Calculations on CuPt-ordered In2PAs (R3m) with PET-OMat-S (machine-learned potential) yield a V/N of 28.0 Å³ per atom.

With PET-MAD-S 1.6 (machine-learned potential), we obtain for ScIn<sub>3</sub>N<sub>4</sub> (#156) a V/N of 15.3 Å³ per atom.